DFT results

When KCeUS4 (Imma) is calculated with r2SCAN+rVV10, the electron density of states mass is 2.9 m_e, the effective density of conduction states at 300 K is 1.2e+20 per cm³, the distance to the next conduction band of its spin is 0.00 eV, the distance to the conduction bottom of the other spin is 0.82 eV, the hole density of states mass is 23 m_e and the effective density of valence states at 300 K is 2.8e+21 per cm³.